ferroelectric lithium niobate / GGA-PBEsol (remark: doubtful: it includes the strain energy of another functional's geometry) / energy relative to the R-3c phase -25.77 meV per atom
LaAlO3 [I4/mcm] / GGA-PBE / energy relative to the R-3c phase 0.52 meV per atom